Formula; Symmetry; Method; Formation enthalpy [eV per atom]
Gd2Cr3Mn9As7; P-6; PBE+U; -0.3